First-principles data

At the DFT-HSE06 level, AlCuF5 [C2/c] (temperature: 300) (remark: without scattering by spins) shows a lattice thermal conductivity along the most conductive direction at 300 K from the Boltzmann transport equation with HSE06 of 5.51 W/m·K, a HSE06-BTE average κ_lat at 300 K with no isotope scattering of 3.82 W/m·K, a κ_lat (a axis, 300 K, HSE06 BTE) of 2.35 W/m·K, a lattice thermal conductivity κb at 300 K from HSE06 BTE calculations of 3.60 W/m·K and a lattice thermal conductivity along the c axis at 300 K (BTE, HSE06) of 4.30 W/m·K.
At the Boltzmann equation in PET-OMat, on a structure that the potential relaxed and DFT didn't level, NiAu2GeO4 [P2/m] (temperature: 300) shows a mean LTC at 300 K (phonon Boltzmann equation, machine-learned force field) of 16.43 W/m·K, a maximum directional lattice thermal conductivity κ_lat at T = 300 K (BTE with MLIP force constants) of 21.89 W/m·K, a lattice contribution to the thermal conductivity at 300 K, minimized over direction (Boltzmann equation, ML interatomic potential) of 13.03 W/m·K, a MLIP-based Boltzmann-transport lattice thermal conductivity anisotropy (highest/lowest direction) at 300 K of 1.68, a MLIP-BTE average κ_lat at 300 K with no isotope scattering of 16.63 W/m·K and a MLIP-predicted mean relative line width of the phonon modes at 300 K from the Peierls-Boltzmann equation of 1.30 %.